Simulation summary

## MoW2Nb2 (I4/mmm), +3% equibiaxial strain in (001)
DFT (PBE) results
calculated band gap: 0.00 eV

## Bi2Sn2Te5 (Cm)
AM05 results
calculated band gap: 0.00 eV

## perovskite ScGdO3, -0.8% [010] uniaxial strain
r2SCAN meta-GGA results
calculated band gap: 4.40 eV

## Cs2SnI6 (Fm-3m), -1% biaxial strain in the (001) plane
HSE06+D3(BJ) results
calculated band gap: 0.64 eV

## AlGa3N2P2 (Cmm2)
LAK results
calculated band gap: 0.35 eV

## MoTaO4 (Cmmm)
revTPSS results
calculated band gap: 0.00 eV

## InP3 (R-3m)
LAK results
calculated band gap: 0.00 eV

## GaSe, freestanding sheet, uniaxially strained by +0.5% along a shortest lattice vector
GLLB-SC results
calculated band gap: 3.14 eV